Simulation summary

formula	symmetry	functional	result
monoclinic CuI₆MnRb₂	Cm	r2SCAN+U+rVV10	ħω_p 0.29 eV; rms Fermi velocity ⟨v_F²⟩^(1/2) 1.30 ×10⁵ m/s; λ × ρ_0 868 ×10⁻¹⁶ Ω m²; plasma frequency along the direction where it is lowest 0.16 eV; ω_p,max 0.35 eV; product of resistivity and electron mean free path along the most favourable axis 621 ×10⁻¹⁶ Ω m²
TiAgZn6	P4/mmm	r2SCAN meta-GGA	volume per atom 14.7 Å3/atom
monoclinic CaLa₂O₆Ti	P2₁/c	r2SCAN meta-GGA	formation enthalpy -3.58 eV/atom
BiGaTeO6	P312	r2SCAN meta-GGA	Bi 6s electron count per atom (filled states) 1.9; occupied Bi 6s band centre relative to the VBM -8.33 eV; Bi 6p electron count per atom (filled states) 1.2; occupied Bi 6p band centre relative to the VBM -4.35 eV; Ga 4s electron count per atom (filled states) 0.5; occupied Ga 4s band centre relative to the VBM -6.46 eV
orthorhombic NH₄CoPO₄·H₂O	Pnma	HSE06 hybrid DFT	calculated smallest direct band-gap energy E_g,dir 4.64 eV
tetragonal As₂KNiV	I4̄m2	r2SCAN meta-GGA	valence-band hole effective mass within the ab plane 1.4 m_e; c-axis hole mass m_h,c 2.1 m_e
tetragonal AlPd₄Y₅	P4/mmm	r2SCAN meta-GGA	electric field gradient V_zz at Al -1.32 ×10²¹ V/m²; quadrupole asymmetry parameter for aluminum 0.00; magnitude of C_Q(Al) 4.66 MHz; position of the highest-frequency peak in the aluminum NQR spectrum 1.40 MHz
orthorhombic PdSSb	Pca2₁	r2SCAN meta-GGA	ρ × λ (worst axis) 26.9 ×10⁻¹⁶ Ω m²